{"formula": "In6 Sr1 Zr1", "sg": "P4/mmm", "xc": "DFT (PBE)", "bulk modulus B0 [GPa]": 47}
{"formula": "Ge1 Ni1 Pd1 Si1", "sg": "Pmn2₁", "xc": "PET-OMat-S (machine-learned potential)", "bulk modulus B0 [GPa]": 136}